r2SCAN predicts that Os2LaCsO7 in P4/mmm has a calculated band gap of 0.6 eV.

HSE06 gives Y2GeI2 in P-3m1 a calculated least direct gap of 1.01 eV.

HSE06 predicts that Zr2IBr3 in Pm has a calculated least direct gap of 0.64 eV.

r2SCAN+rVV10 predicts that Zn2(OH)4·5H2O in C2 has a volume of 8 Å³ per atom.